Calculated properties

rhombohedral KNbO3 in R3m
functional: B3LYP
calculated bandgap energy: 4.12 eV

Pd2GaSb in Pmn21
functional: DFT-PBE
calculated bandgap energy: 0.00 eV

ordered MoS0.5Se1.5 in P-3m1
functional: DFT-HSE06
calculated bandgap energy: 0.96 eV

Mn3Ni3Sn2 in P4mm
functional: LDA (VWN)
calculated bandgap energy: 0.00 eV

Co3Pt2Pd2 in I4/mmm, on the lattice of Co3Pt2Ni2
functional: DFT-PBE
calculated bandgap energy: 0.00 eV

zinc oxide in R-3m, using the NiO cell parameters
functional: DFT-r2SCAN
calculated bandgap energy: 2.11 eV
experimental value: unstrained ZnO (P63mc): band gap = 3.44 eV (0 K, direct)

KFe2BiAs in I4mm, (100)-plane biaxial strain: +2.25%, cell clamped out of plane
functional: DFT-r2SCAN
calculated bandgap energy: 0.00 eV

InGa2Sb3 in R3
functional: PBE+D3(BJ)
calculated bandgap energy: 0.00 eV

Si2GeC in P-4m2, +0.8% axial strain in the [110] direction
functional: DFT (LDA)
calculated bandgap energy: 0.00 eV

Mg3Zn2O5 in C2/m
functional: HSE06@PBE
calculated bandgap energy: 4.16 eV

Ca4HfN4 in P-1
functional: DFT-r2SCAN
calculated bandgap energy: 1.61 eV

BeCd4Zn3Te8 in Pm, under biaxial strain of -2% in the (100) plane
functional: PBE0@PBE
calculated bandgap energy: 2.69 eV

RuCo2Si6 in I4/mmm
functional: DFT (LDA)
calculated bandgap energy: 0.00 eV

LiAlO2 in P63/mmc
functional: GW (G0W0 from PBE)
calculated bandgap energy: 6.02 eV

ordered Ga0.5Al0.5N in R-3m, at a pressure of 12 GPa
functional: HSE06@PBE
calculated bandgap energy: 4.03 eV

WCoNi2 in F-43m, using the FeCoNi2 cell parameters
functional: DFT-PBE
calculated bandgap energy: 0.00 eV